Calculated properties

Within r2SCAN on r2SCAN+rVV10 geometries, an O atom (in CH3O; bonded to C, and to 2 In of the surface) of the adsorbed product of the step OH* + MeOH → OMe* + H2O on hydroxylated bixbyite In2O3(111), with 3.4 bridging OH per nm² (coverage 0.56 per nm²) (remark: the product may have lower forms) is found to have a Bader charge of O (ground state) of -1.23 e, a Bader charge of O (with the core hole, counting its charge) of -0.73 e and an adsorbate's gain of Bader electrons with the core hole (which overstates the charge transfer) of 0.29.
Interstitial hydrogen complexed with interstitial hydrogen in A-La$_{2}$O$_{3}$ (charge 0, atom: O with 4 La at 2.33 to 2.46 Å, 2.4 Å from the defect) was studied in r²SCAN, where its Bader charge of O (ground state) equals -1.36 e and its change in the Bader charge of O (from the perfect crystal) equals 0.00 e.
Within r²SCAN, N on O's site next to Sr on Hf's site in monoclinic HfO2 (P21/c) (charge -1, on the O site with 3 Hf at 2.04 to 2.14 Å) is found to have a Bader charge of O (mean over 2 atoms 3.1 Å from the defect's centre) of -1.34 e, a Bader charge of O (one atom 3.5 Å from the defect's centre) of -1.36 e, a Bader charge of Hf (one atom 3.5 Å from the defect's centre) of 2.64 e and a Bader charge of O (mean over 2 atoms 3.9 Å from the defect's centre) of -1.34 e.
An O atom (in C6H13O3V; bonded to V) of the adsorbed product of the step O-VO(OiPr)2* + H → O-VO(OiPr)(OCMe2)* + H2 (earlier: VO(OiPr)3 binds at O-H and loses OiPr as iPrOH) on hydroxylated α-cristobalite SiO$_{2}$(101) (single silanols, 4.9 OH/nm²) (at a coverage of 0.61/nm²) was studied in r2SCAN on r2SCAN+rVV10 geometries (remark: the product may have lower forms), where its Bader charge of O (ground state) equals -0.85 e, its Bader charge of O (with the core hole, counting its charge) equals -0.53 e, its local spin moment of O (ground state) equals -0.11 μB, its local spin moment of O (with the core hole) equals -0.02 μB and its adsorbate's gain of Bader electrons with the core hole (which overstates the charge transfer) equals 0.22.
Within r²SCAN, a gallium dopant on a zirconium site complexed with a gallium dopant on a zirconium site in monoclinic ZrO$_{2}$ (P2$_{1}$/c) (charge 0, atom: O with 1 O at 1.50 Å, 1 Ga at 1.91 Å and 1 Zr at 2.78 Å, 1.9 Å from the defect) is found to have a Bader charge of O (ground state) of -0.69 e and a change in the Bader charge of O (from the perfect crystal) of 0.61 e.
Within r2SCAN on r2SCAN+rVV10 geometries, an O atom (in C5CrO5; bonded to C; 5.4 Å above the adsorbate-free surface's top heavy atom) of the adsorbed product of the step Cr(CO)6 → Cr(CO)5* + CO on surface-hydroxylated (0001) α-Al$_{2}$O$_{3}$ (areal density of bridging OH = 15.3 nm⁻²) (at a coverage of 0.73/nm²) (remark: the product may have lower forms) is found to have a Bader charge of O (ground state) of -1.16 e, a Bader charge of O (with the core hole, counting its charge) of -0.67 e and an adsorbate's gain of Bader electrons with the core hole (which overstates the charge transfer) of 0.15.